First-principles data

## As1 Rb1 Se2 Sr3 [P4/mmm, tetragonal]
GGA-PBEsol results
mean density of states in a window of roughly ±0.4 eV centred on E_F: 0.284 states/eV per atom

## ordered ZnSe0.5Te0.5 [P2, monoclinic], Br_Se (site 1 of 2), site fraction 1/6
r²SCAN+D3(BJ) results
ΔE_sub: 0.94 eV